Calculated properties

crystal & space group & theory & density of states N(E) averaged over approximately EF ± 0.2 eV [states/eV per atom] \\
\hline
Pb3SiSe & No. 74 & WC & 0.378 \\